DFT results

[r²SCAN] Ag1 Au1 Rh6 Zn4 (I4/mmm): average volume per atom = 14.1 Å^3/atom
[GGA-PBEsol] Ir8 Ni3 (C2/m), pressurized to 5 GPa: average volume per atom = 13.0 Å^3/atom
[rVV10] CuScBrI3 (P1): average volume per atom = 36.0 Å^3/atom
[MACE-MPA-0 (machine-learned potential)] Cd1 Pb4 Se5 (I4/mmm): average volume per atom = 29.0 Å^3/atom